* triclinic InAl3B2As6 in #1, Ga(Al) (site 2 of 3), 1 in 6: LDA (remark: doubtful: it includes the strain energy of another functional's geometry) ΔE_sub 0.33 eV
* tetragonal Ga2S2Te in #109, Pd(Ga), 1 in 12: rSCAN (remark: doubtful: it includes the strain energy of another functional's geometry) ΔE_sub 2.78 eV
* β-beryllium oxide, Rh(Be), 1 in 16: GGA-PBEsol ΔE_sub 8.99 eV
* tetragonal Sr2AgSn5 in #107, Ge(Sn) (8-fold site), 1 in 20: rev-vdW-DF2 (remark: doubtful: it includes the strain energy of another functional's geometry) ΔE_sub 0.07 eV
* tetragonal Y2IrRh in #123, Pt(Rh), 1 in 8: PET-OMat-S (machine-learned potential) ΔE_sub -0.67 eV
* monoclinic Y4AsP2Se in #10, Te(Se), 1 in 4: GGA-PBEsol ΔE_sub 1.21 eV
* Sr2PtH4 in I4/mmm, Rh substituting for Pt, 1 in 5: PET-OMat-S (machine-learned potential) ΔE_sub 1.79 eV
* trigonal YSc3In2N6 in #156, S(N) (site 1 of 6), 1 in 24: N12 (remark: doubtful: it includes the strain energy of another functional's geometry) ΔE_sub 0.40 eV
* PtPS in P213, Br substituting for S, 1 in 16: GGA-PBEsol ΔE_sub 1.53 eV
* orthorhombic MgZn3Si2O8 in #44, Al(Mg), 1 in 4: r²SCAN ΔE_sub 1.83 eV
* Hf2Si in I4/mcm, In substituting for Si, 1 in 8: HSE ΔE_sub 2.48 eV
* hexagonal SrHfCu4Al2 in #187, Au(Cu) (7-fold site), 1 in 16: SevenNet-l3i5 (machine-learned potential) ΔE_sub -0.84 eV